Simulation summary

## amorphous In-Ga-Zn-O (In:Ga:Zn = 5:1:6), O atom (neighbours Zn at 1.85 Å (which has 3 O), Ga at 1.85 Å (4 O), Zn at 2.00 Å (4 O), Zn at 2.40 Å (4 O); 3.93 Å from the defect) at an O vacancy (charge +2; the missing O was bonded to 1 In and 3 Zn; nearest metals Zn at 2.2 Å, In at 2.3 Å, Zn at 2.3 Å, Zn at 2.9 Å and Zn at 3.7 Å), 1 eV broadening, energy scale calibrated to ZnO's measured peak
r2SCAN with half a core hole results
remark: such values missed their lab check; a learned potential made the glass; includes a lasting rearrangement of the glass
onset of the O K-edge absorption (where the cross-section reaches 0.25 Mb): 532.18 eV
centroid of the O K-edge absorption (over 528 to 548 eV): 538.89 eV
peak energy of the O K-edge absorption (1st of 3 peaks): 535.0 eV
peak energy of the O K-edge absorption (2nd of 3 peaks): 538.0 eV
peak energy of the O K-edge absorption (3rd of 3 peaks): 544.7 eV

## amorphous In-Ga-Zn-O (In:Ga:Zn = 1:2:1), O atom (of a hydroxyl; neighbours Ga at 1.88 Å (which has 4 O), In at 2.21 Å (6 O); H at 1.000 Å; 1.0 Å from the defect) at interstitial H (charge +1; as a hydroxyl; nearest metals Ga at 2.3 Å, In at 2.6 Å, Ga at 2.8 Å, Ga at 2.8 Å and Ga at 2.9 Å), 1 eV broadening, energy scale calibrated to ZnO's measured peak
r2SCAN with a full core hole results
remark: such values missed their lab check; a learned potential made the glass
onset of the O K-edge absorption (where the cross-section reaches 0.25 Mb): 533.70 eV
centroid of the O K-edge absorption (over 528 to 548 eV): 539.35 eV
peak energy of the O K-edge absorption (1st of 3 peaks): 535.5 eV
peak energy of the O K-edge absorption (2nd of 3 peaks): 537.7 eV
peak energy of the O K-edge absorption (3rd of 3 peaks): 539.9 eV

## amorphous oxide of Ga and Zn in the atomic ratio 5:1, O atom (neighbours Ga at 1.86 Å (which has 4 O), Ga at 1.86 Å (4 O), Ga at 1.97 Å (4 O); 2.4 Å from the defect) at an O vacancy (charge 0; the missing O was bonded to 3 Ga; nearest metals Ga at 1.4 Å, Ga at 1.6 Å, Ga at 2.0 Å, Ga at 2.8 Å and Zn at 3.1 Å), 1 eV broadening, energy scale calibrated to ZnO's measured peak
LAK with a full core hole on r2SCAN geometries results
remark: such values missed their lab check; a learned potential made the glass
onset of the O K-edge absorption (where the cross-section reaches 0.25 Mb): 532.53 eV
centroid of the O K-edge absorption (over 528 to 548 eV): 538.65 eV
peak energy of the O K-edge absorption (1st of 3 peaks): 534.2 eV
peak energy of the O K-edge absorption (2nd of 3 peaks): 536.7 eV
peak energy of the O K-edge absorption (3rd of 3 peaks): 543.3 eV

## amorphous oxide of In and Zn in the atomic ratio 1:5, O atom (neighbours Zn at 1.93 Å (which has 3 O), Zn at 1.94 Å (4 O), Zn at 2.01 Å (4 O), Zn at 2.13 Å (4 O); 1.95 Å from the defect) at an O vacancy (charge +2; the missing O was bonded to 4 Zn; nearest metals Zn at 2.1 Å, Zn at 2.4 Å, Zn at 2.5 Å, Zn at 3.1 Å and Zn at 3.2 Å), 1 eV broadening, energy scale calibrated to ZnO's measured peak
r2SCAN with a full core hole results
remark: such values missed their lab check; a learned potential made the glass; includes a lasting rearrangement of the glass
onset of the O K-edge absorption (where the cross-section reaches 0.25 Mb): 532.10 eV
centroid of the O K-edge absorption (over 528 to 548 eV): 538.63 eV
peak energy of the O K-edge absorption (1st of 2 peaks): 533.8 eV
peak energy of the O K-edge absorption (2nd of 2 peaks): 544.5 eV

## amorphous In-Ga-Zn-O (In:Ga:Zn = 3:2:1), O atom (of a hydroxyl; neighbours Zn at 2.03 Å (which has 4 O), In at 2.23 Å (5 O), In at 2.24 Å (6 O); H at 0.969 Å; 0.97 Å from the defect) at interstitial H (charge +1; as a hydroxyl; nearest metals Zn at 2.3 Å, In at 2.4 Å, In at 2.6 Å, In at 2.7 Å and In at 3.5 Å), 1 eV broadening, energy scale calibrated to ZnO's measured peak
r2SCAN with half a core hole results
remark: such values missed their lab check; a learned potential made the glass
onset of the O K-edge absorption (where the cross-section reaches 0.25 Mb): 533.28 eV
centroid of the O K-edge absorption (over 528 to 548 eV): 539.96 eV
peak energy of the O K-edge absorption (1st of 4 peaks): 534.7 eV
peak energy of the O K-edge absorption (2nd of 4 peaks): 536.6 eV
peak energy of the O K-edge absorption (3rd of 4 peaks): 539.6 eV
peak energy of the O K-edge absorption (4th of 4 peaks): 541.7 eV

## amorphous In-Ga-Zn-O (In:Ga:Zn = 2:3:1), O atom (neighbours Ga at 1.81 Å (which has 4 O), Ga at 1.87 Å (4 O), Zn at 1.92 Å (4 O); 2.65 Å from the defect) at an O vacancy (charge 0; the missing O was bonded to 1 In, 2 Ga and 1 Zn; nearest metals In at 1.6 Å, Ga at 1.7 Å, Ga at 2.3 Å, Zn at 2.8 Å and Ga at 3.4 Å), 1 eV broadening, energy scale calibrated to ZnO's measured peak
r2SCAN with a full core hole results
remark: such values missed their lab check; a learned potential made the glass
onset of the O K-edge absorption (where the cross-section reaches 0.25 Mb): 532.45 eV
centroid of the O K-edge absorption (over 528 to 548 eV): 538.82 eV
peak energy of the O K-edge absorption (1st of 3 peaks): 534.7 eV
peak energy of the O K-edge absorption (2nd of 3 peaks): 536.6 eV
peak energy of the O K-edge absorption (3rd of 3 peaks): 545.1 eV

## amorphous oxide of Ga and Zn in the atomic ratio 1:2, O atom (neighbours Ga at 1.81 Å (which has 4 O), Zn at 1.94 Å (4 O), Zn at 2.02 Å (4 O), Zn at 2.21 Å (4 O)), defect-free, quenched sample 4, 1 eV broadening, energy scale calibrated to ZnO's measured peak
r2SCAN with half a core hole results
remark: such values missed their lab check; a learned potential made the glass
onset of the O K-edge absorption (where the cross-section reaches 0.25 Mb): 532.42 eV
centroid of the O K-edge absorption (over 528 to 548 eV): 539.07 eV
peak energy of the O K-edge absorption (1st of 3 peaks): 535.1 eV
peak energy of the O K-edge absorption (2nd of 3 peaks): 537.4 eV
peak energy of the O K-edge absorption (3rd of 3 peaks): 541.8 eV

## amorphous oxide of In and Ga in the atomic ratio 1:2, O atom (neighbours Ga at 1.82 Å (which has 4 O), Ga at 1.91 Å (5 O), In at 2.12 Å (6 O)), defect-free, quenched sample 6, 1 eV broadening, energy scale calibrated to ZnO's measured peak
r2SCAN with half a core hole results
remark: such values missed their lab check; a learned potential made the glass
onset of the O K-edge absorption (where the cross-section reaches 0.25 Mb): 532.06 eV
centroid of the O K-edge absorption (over 528 to 548 eV): 539.49 eV
peak energy of the O K-edge absorption (1st of 3 peaks): 534.6 eV
peak energy of the O K-edge absorption (2nd of 3 peaks): 538.5 eV
peak energy of the O K-edge absorption (3rd of 3 peaks): 541.0 eV